Simulation summary

According to MACE-MPA-0 (machine-learned potential), a substitutional Mn impurity at the Ti site (site 2 of 2) in Hf1 N6 Nb1 Ti4 in No. 123 (1 out of 16) has a ΔE_sub of 3.29 eV.
According to LDA, a substitutional Na impurity at the Sr site (site 3 of 3) in delta-strontium metasilicate (1 out of 6) (remark: doubtful: it includes the strain energy of another functional's geometry) has a ΔE_sub of 5.29 eV.
At the PBEsol level, S substituting for Se (4-fold site) in Mo6BiSe8 in R-3 (1 in 16) shows a ΔE_sub of -0.33 eV.
According to r2SCAN+SOC, a substitutional Sc impurity at the Ta site in Mo1 Ta1 W4 in No. 11 (1 out of 4) (remark: doubtful: it includes the strain energy of another functional's geometry) has a ΔE_sub of 1.08 eV.
At the HSE06 level, a substitutional Cl impurity at the F site (site 1 of 6) in Ag2 F7 Mg1 Sc1 in No. 44 (1 out of 28) shows a ΔE_sub of 2.07 eV.
At the PBEsol level, a substitutional Pt impurity at the Cu site (next to 4 Al, 1 Cu and 3 Ni) in Al2 Cu3 Ni3 in No. 160 (1 out of 12) shows a ΔE_sub of -0.83 eV.
According to HSE06, a substitutional Cl impurity at the Se site in a sheet of Pt1 S1 Se1 (1 out of 12) (remark: doubtful: a missing or small moment may come from starting with too little spin, or none) has a ΔE_sub of 1.21 eV.
At the r2SCAN level, a substitutional La impurity at the Hf site in dihafnium sulfide (Hf2S) in No. 194 (1 out of 16) shows a ΔE_sub of 1.34 eV.